Calculated properties

Zn18Al11 (Cm)
functional: r²SCAN
Zn–Zn nearest-neighbor distance: 2.59 Å
first-neighbor distance r(Zn–Al): 2.60 Å

TaNb14Sn (P4/mmm)
functional: r²SCAN
remark: metallic, and in good metals electrons carry most of the heat
B/G ratio: 4.42
longitudinal sound velocity: 4.96 km/s
transverse wave speed c_T: 2.07 km/s
Debye sound velocity v_D: 2.34 km/s
Debye temperature T_D: 265 K
κ_L,min: 0.73 W m-1 K-1

RhIrBi6 (C2/m)
functional: r2SCAN+rVV10
average volume of rhodium atoms by Bader partitioning: 20.6 Å³
average volume of iridium atoms by Bader partitioning: 23.7 Å³
average volume of bismuth atoms by Bader partitioning: 30.0 Å³

Li3CeSc2Te6 (C2/m)
functional: HSE06
theoretical band gap: 1.47 eV

ordered Hf0.5Ti0.5P (P-6m2)
functional: r²SCAN
magnitude of C_Q(Ti): 11.9 MHz
max. NQR freq. (Ti): 2.56 MHz

Ra2MgPuO6 (Fm-3m)
functional: r2SCAN+U
average Bader charge of Ra: 1.62 e
average Bader charge of Mg: 1.77 e
average Bader charge of Pu: 2.60 e
average Bader charge of O: -1.27 e

C12H8CdN8S2 (P-1)
functional: r2SCAN+rVV10
n(H 1s) per atom summed over filled states: 0.7
mean energy of the filled hydrogen 1s states measured from the valence band edge: -6.78 eV
n(S 3p) per atom summed over filled states: 4.3
mean energy of the filled sulfur 3p states measured from the valence band edge: -1.88 eV

CsCaTiF6 (C2/m)
functional: r2SCAN+U
atomic volume: 18.4 Å^3/atom